First-principles data

4H polytype of SiC (P6₃mc) with sulfur substituted for 2.78% of its carbon atoms (1.3×10²¹ dopants per cm³), neutral periodic dopants at a hexagonal site (4 Si neighbours), undoped r2SCAN lattice, m site symmetry, no spin-orbit / DFT-r2SCAN (remark: not checked against measurements; another form is close in energy, and other methods may prefer it; one dopant per cell can't show mixed charge states) / number of free carriers per dopant atom in the host bands 0.00
HfS₂ (P-3m1) with 2.08% of the Hf sites occupied by Re (3.1×10²⁰ cm⁻³), bulk layered host at its undoped r2SCAN+rVV10 lattice constants, regularly spaced neutral dopants, without spin-orbit effects / r²SCAN on r²SCAN+rVV10 geometries (remark: not checked against measurements; one dopant per cell can't show mixed charge states) / number of free carriers per dopant atom in the host bands 0.00
bulk AlAs (F-43m) in which 1.56% of the arsenic sites are occupied by oxygen (impurity density 3.4×10²⁰ cm⁻³), neutral dopant in a 3m configuration, repeated periodically, cell clamped at the dopant-free r2SCAN lattice, SO coupling ignored / TASK on r²SCAN geometries (remark: not checked against measurements; one dopant per cell can't show mixed charge states) / number of free carriers per dopant atom in the host bands 0.00
rutile GeO₂ (P42/mnm) with a 6.25% Sn fraction on the Ge sublattice (2.2×10²¹ cm⁻³), neutral dopants on a regular lattice, r2SCAN cell of the dopant-free crystal, SOC off / DFT-r2SCAN (remark: not checked against measurements) / number of free carriers per dopant atom in the host bands 0.00
bulk ZnTe (F-43m) in which 1.56% of the zinc sites are occupied by gallium (impurity density 2.8×10²⁰ cm⁻³), without spin-orbit coupling, r2SCAN+rVV10 cell size and shape kept as before doping, periodically spaced neutral dopants / LAK on r²SCAN geometries (remark: not checked against measurements; one dopant per cell can't show mixed charge states) / number of free carriers per dopant atom in the host bands 0.00
4H-SiC (P63mc) with a substitutional V concentration of 1.3×10²¹/cm³ (2.78% of C lattice sites), neutral periodic dopants at a hexagonal site (4 Si neighbours), undoped r2SCAN lattice, m site symmetry, no spin-orbit / LAK on r²SCAN geometries (remark: not checked against measurements; another form is close in energy, and other methods may prefer it; one dopant per cell can't show mixed charge states) / number of free carriers per dopant atom in the host bands 0.00
β-Ga₂O₃ (space group C2/m) doped with 1.6×10²¹ cm⁻³ As (4.17% substitution on the Ga sublattice), periodically repeated neutral dopants, site with 6 O neighbors and point symmetry m, r2SCAN lattice constants of the pristine host, no SOC / LAK on r²SCAN geometries (remark: not checked against measurements; another form is close in energy, and other methods may prefer it; one dopant per cell can't show mixed charge states) / number of free carriers per dopant atom in the host bands 0.00
cubic SrTiO3 (Pm-3m) with Ge on 3.7% of the Ti sites (6.2×10²⁰ cm⁻³), periodic array of neutral dopants, at the undoped r2SCAN lattice, no spin-orbit coupling / LAK on r²SCAN geometries (remark: not checked against measurements) / number of free carriers per dopant atom in the host bands 0.00
bulk InP (F-43m) in which 1.56% of the indium sites are occupied by yttrium (impurity density 3.1×10²⁰ cm⁻³), without spin-orbit coupling, r2SCAN+rVV10 cell size and shape kept as before doping, periodically spaced neutral dopants / TASK on r²SCAN geometries (remark: not checked against measurements) / number of free carriers per dopant atom in the host bands 0.00
heavily aluminum-doped 4H-SiC (P6_3mc) with 0.781% carbon-site substitution (3.8×10²⁰ cm⁻³), periodically repeated neutral dopants, k site coordinated by 4 Si, r2SCAN lattice constants of the pristine host, site symmetry 3m, no SOC / DFT-r2SCAN (remark: not checked against measurements; another form is close in energy, and other methods may prefer it; one dopant per cell can't show mixed charge states) / number of free carriers per dopant atom in the host bands 0.00
R3m-phase InGaZnO₄ doped on the Ga site at Sb/(Sb + Ga) = 25 at.% (3.1×10²¹ Sb atoms/cm³), Ga and Zn on separate crystal planes, periodically arranged neutral dopants, cell fixed to the undoped r2SCAN one, site point group m, spin-orbit interaction omitted / TASK on r²SCAN geometries (remark: not checked against measurements; one dopant per cell can't show mixed charge states) / number of free carriers per dopant atom in the host bands 0.00
rhenium-doped 2H-MoTe₂ (P63/mmc) at a doping level of 4.1×10²⁰ atoms/cm³ (3.12% Mo-site substitution), bulk, supercell with neutral dopants, fixed undoped r2SCAN+rVV10 lattice, Wyckoff site symmetry mm2, spin-orbit coupling omitted / TASK on r²SCAN+rVV10 geometries (remark: not checked against measurements; another form is close in energy, and other methods may prefer it; one dopant per cell can't show mixed charge states) / number of free carriers per dopant atom in the host bands 0.00
Si3Ge (P-4m2) with V on 6.25% of the Ge sites (7.5×10²⁰ cm⁻³), ordered alloy, periodic array of neutral dopants, at the undoped r2SCAN lattice, no spin-orbit coupling / HSE06 on r²SCAN geometries (remark: not checked against measurements; one dopant per cell can't show mixed charge states) / number of free carriers per dopant atom in the host bands 0.00